DFT results

Compound; Space group; System; Theory; Remark; Result
AgCu2Sn; Amm2; -; PBEsol; -; longest Ag bond length in the first coordination shell 3.024 Å
Ag3Sb; Pmm2; +1% uniaxial strain along [001]; r2SCAN; -; "longest Ag bond length in the first coordination shell 3.262 Å; mean transverse strain ε_trans -0.426 %"
monoclinic KSc2AgO4; C2/m; +1.5% strain applied along the [100] axis; PBEsol; -; "longest Ag bond length in the first coordination shell 2.213 Å; mean transverse strain ε_trans -0.308 %"
Co3Ag; Pmmm; +3% biaxial strain in the (001) plane; PBEsol; -; "longest Ag bond length in the first coordination shell 2.676 Å; strain perpendicular to the (001) plane -2.795 %"
Ag6ZnSn; Pmm2; -2.4% biaxial strain in the (100) plane; PBEsol; -; "longest Ag bond length in the first coordination shell 2.926 Å; strain perpendicular to the (100) plane 2.131 %"
orthorhombic Cu4Ag2GaSn; Amm2; +1% (010) biaxial strain; r2SCAN; -; "longest Ag bond length in the first coordination shell 3.127 Å; strain perpendicular to the (010) plane -1.630 %"
orthorhombic AgAuS; Cmcm; +1.5% (001) biaxial strain; PBEsol; -; longest Ag bond length in the first coordination shell 2.410 Å
orthorhombic Ag3Cu3SnSb; Pmm2; -; PBEsol; -; longest Ag bond length in the first coordination shell 3.064 Å
orthorhombic InAg3O2; Cmme; under 6 GPa pressure; r2SCAN; -; "longest Ag bond length in the first coordination shell 2.116 Å; ΔV/V -13.06 %"
monoclinic Ag3Cu3AlSn; Pm; +1.2% (001) biaxial strain; r2SCAN; -; longest Ag bond length in the first coordination shell 3.049 Å
orthorhombic AgCuCd; Imma; +1.5% strain applied along the [001] axis; PBEsol; -; "longest Ag bond length in the first coordination shell 3.094 Å; mean transverse strain ε_trans -0.623 %"
orthorhombic AgAl; Cmmm; under 10 GPa pressure; r2SCAN; -; "longest Ag bond length in the first coordination shell 2.837 Å; ΔV/V -8.088 %"
NbRhCoAg; Pmmm; +1% biaxial strain in the (001) plane; r2SCAN; -; "longest Ag bond length in the first coordination shell 2.852 Å; strain perpendicular to the (001) plane -1.024 %"
orthorhombic Ag2PdO2; Immm; -; PBEsol; -; longest Ag bond length in the first coordination shell 2.250 Å
monoclinic IrAgCdSn; P2_1; +0.8% (100) biaxial strain; PBE; -; "longest Ag bond length in the first coordination shell 3.419 Å; strain perpendicular to the (100) plane -0.592 %"
trigonal AgPd2AuIn2; P3m1; -; PBEsol; doubtful; longest Ag bond length in the first coordination shell 3.362 Å
orthorhombic Ag2CuSn; Pmn2_1; -1.5% (001) biaxial strain; r2SCAN; -; "longest Ag bond length in the first coordination shell 3.042 Å; strain perpendicular to the (001) plane 2.121 %"
orthorhombic Cu3Ag3Sn2; Pmm2; +1% (001) biaxial strain; PBEsol; -; "longest Ag bond length in the first coordination shell 3.017 Å; strain perpendicular to the (001) plane -1.301 %"
α-AgSbS2; C2/c; -1.5% strain applied along the [001] axis; r2SCAN; -; "longest Ag bond length in the first coordination shell 2.626 Å; mean transverse strain ε_trans 0.593 %"
orthorhombic Ag2HfMoF12; Cmmm; -2% strain applied along the [010] axis; rev-vdW-DF2; -; "longest Ag bond length in the first coordination shell 2.459 Å; mean transverse strain ε_trans 0.247 %"
Li3Ag2F5; Immm; -1.6% biaxial strain in the (001) plane; PBEsol; -; "longest Ag bond length in the first coordination shell 2.642 Å; strain perpendicular to the (001) plane 1.377 %"
orthorhombic W4Ag; Fmmm; -; PBE; -; longest Ag bond length in the first coordination shell 3.298 Å
orthorhombic Ag3Sn; -; +0.8% (001) biaxial strain; PBEsol; -; longest Ag bond length in the first coordination shell 2.999 Å
orthorhombic AuAgSn8; C222; -0.75% (001) biaxial strain; PBEsol; -; "longest Ag bond length in the first coordination shell 2.892 Å; strain perpendicular to the (001) plane 0.813 %"